First-principles data

At the a collision-limit estimate on ωB97M-V//PBE0-D3(BJ) level, the gas-phase reaction TeCl(NHMe) → TeCl + NHMe (remark: not checked against measurements; spin-orbit coupling is treated only roughly) shows a log10 of an upper bound on the high-pressure rate constant in s⁻¹ (200 °C) of -5.3, a log10 of an upper bound on the high-pressure rate constant in s⁻¹ (300 °C) of -1.2 and a log10 of an upper bound on the high-pressure rate constant in s⁻¹ (400 °C) of 1.6.
At the DD-PBE0 on HSE06 geometries level, interstitial N in β-Si3N4 (space group P63/m) (charge +2, spin 1/2, about Cs symmetry, nucleus: Si with 4 N at 1.68 to 1.94 Å, 2.48 Å from the atom with the most spin) shows a net spin on the atom (in its Voronoi cell) of 0.031 electrons.